Computed values

crystal	space group	system	functional	remark	result
Sn3Si4C3	Cm	-	MACE-MPA-0 (machine-learned potential)	-	formation enthalpy 0.30 eV atom⁻¹
TiCuZnAl	#47	-	BLYP	-	formation enthalpy -0.24 eV atom⁻¹
MnAu5	#189	at a pressure of 6 GPa	MS2	-	net spin moment 0.73 μB/atom
Lu2CN2O2	#164	-	HSE06+BSE	doubtful	binding energy E_b of the lowest-energy direct exciton 0.584 eV; n(589 nm) with excitonic effects 2.084